## CuPt-ordered GaInSb2(11-20) [No. 160], 6.7 Å film
PBEsol results
calculated energy gap: 0.00 eV
observed: bulk Ga0.5In0.5Sb (alloy, F-43m): band gap 0.34 eV

## matlockite (PbFCl), (1 0 0) slab, 4.0 Å film
LDA results
electron affinity: 3.47 eV

## HgZn3TeSe3 [Cm]
PET-MAD-S 1.6 (machine-learned potential) results
S-wave velocity of the polycrystalline material: 1.875 km/s
Θ_D (elastic): 211.5 K

## Hg2SiO4 [No. 70]
PBE+D3(BJ) results
calculated energy gap: 1.49 eV

## PbBr2 [No. 62], freestanding sheet, 2 layers
r2SCAN+rVV10 results
valence band maximum below the vacuum level: 7.17 eV

## RuWO4(0 1 0) [No. 65], 6.8 Å film
r²SCAN results
density of electronic states g(E) within roughly 0.2 eV on either side of the Fermi level: 0.429 states/eV per atom

## PbF2(1 1 1) [No. 225], 10.4 Å film
rSCAN results
electron affinity: 2.42 eV

## CdHgSTe(11-20) [No. 156], 6.6 Å film
PBEsol results
γ_surf: 0.18 J/m^2